DFT results

At the r²SCAN+rVV10 level, interstitial Zn in wurtzite CdSe (space group P63mc) shows a zinc Bader net charge at a total defect charge of 0 of 0.13 e.